Computed values

Crystal & Space group & System & Functional & Remark & Result \\
\hline
HBr-modified Si(100) (1.7 HBr nm⁻² added to the bare p(2×2) buckled-dimer surface) & - & recoil ejection of SiBr from the surface, center-of-mass impulse on SiBr along the outward normal, with its Si atom 2.08 Å below the highest atom and 3 Si-Si bonds to the substrate, cell area 1.18 nm², T = 0 K & HSE06 on r2SCAN geometries & the same calculation in r2SCAN missed its lab check on differences between elements' cohesive energies & frozen-fragment dissociation energy for loss of neutral SiBr 6.42 eV \\
layered hexagonal (held flat) AlN with Zn on 16.7% of the cation sites and Si on 16.7% of the cation sites & - & clamped to the wurtzite phase's (0001) plane at -1% biaxial strain, one quasi-random Al32Zn8Si8N48 cell & r²SCAN & not checked against measurements & lattice parameter a 3.072 Å; c-axis lattice parameter 4.818 Å \\
Ru(dmbd)(CO)$_{3}$* → Ru(CO)$_{3}$* + dmbd* on Ru(10-15) + 5.9 CO/nm² & - & 1.69 nm² cell, dmbd: 2,3-dimethylbutadiene & harmonic transition-state theory on optB88-vdW//rev-vdW-DF2 & the same calculation in rev-vdW-DF2 missed its lab check on clean surfaces' barriers; no saddle was found on the path; may be too fast, as any rise to the separated fragments isn't counted & base-10 logarithm of the forward reaction rate constant in s⁻¹ at 200 °C 4.0; base-10 logarithm of the forward reaction rate constant in s⁻¹ at 300 °C 5.9; base-10 logarithm of the forward reaction rate constant in s⁻¹ at 400 °C 7.3 \\
Ge$_{4}$SeS$_{3}$ & P-1, No. 2 & silicon replacing germanium ($\mathrm{Si_{Ge}}$), ordered compound, not a random alloy, Wyckoff site 2i, 3 × S at d$_{avg}$ = 2.44 Å & DD-RSH-CAM & - & d$_{min}$(Si–S), q = +1 2.21 Å; magnitude of the Si displacement from its lattice site for defect charge +1 0.20 Å \\
zinc-blende SiGe & - & silver replacing silicon ($\mathrm{Ag_{Si}}$), an ordered alloy, charge +1, spin 1, about Cs symmetry, nucleus: Si with 4 Ge at 2.40 Å, 10.05 Å from the atom with the most spin, mean of 2 alike & DD-PBE0 on HSE06 geometries & the isotropic part lacks core polarization & ²⁹Si a$_{iso}$ -3.34 MHz; ²⁹Si anisotropic hyperfine parameter b (with A∥ = a + 2b) -1.19 MHz \\
reaction Cu(acac)2(g) + 6 Al(CH3)2Cl(g) → CuAl(s) + 2 Al(acac)(CH3)2(g) + 3 Al(CH3)Cl2(g) + 5 CH3(g) & - & acac: acetylacetonate & r2SCAN+rVV10//rev-vdW-DF2 & this method missed its lab check, putting depositions too far uphill & reaction energy (electronic) 2.93 eV; Gibbs free energy change at 200 °C for gaseous reactants and products each at 1 bar 0.97 eV; Gibbs free energy change at 300 °C for gaseous reactants and products each at 1 bar 0.65 eV; Gibbs free energy change at 400 °C for gaseous reactants and products each at 1 bar 0.33 eV \\
ferroelectric orthorhombic hafnium(IV) oxide & - & scandium replacing hafnium neighboring tantalum replacing hafnium ($\mathrm{Sc_{Hf}}$–$\mathrm{Ta_{Hf}}$), ground-state configuration in each charge state & r²SCAN & not checked against measurements & P$_{min}$ (q = 0), lowest principal value of the elastic dipole tensor P$_{ij}$ (P > 0 for expansion) -4.8 eV; intermediate principal elastic dipole component, charge 0 (sign convention: positive = expansive) -4.0 eV; elastic dipole tensor, max. principal value (q = 0, > 0 for expansion) -2.7 eV \\
elementary step HCOOH* → COOH* + H* on Br-covered Mo(321) with 6.3 preadsorbed Br atoms per nm² & - & lateral cell area: 1.11 nm² & harmonic transition-state theory on optB88-vdW//rev-vdW-DF2 & the same calculation in rev-vdW-DF2 missed its lab check on clean surfaces' barriers & base-10 logarithm of the forward reaction rate constant in s⁻¹ at 200 °C 8.7; base-10 logarithm of the forward reaction rate constant in s⁻¹ at 300 °C 9.4; base-10 logarithm of the forward reaction rate constant in s⁻¹ at 400 °C 9.9; log10 of the reverse reaction rate per site in s⁻¹ at unit coverages and 300 °C 3.8 \\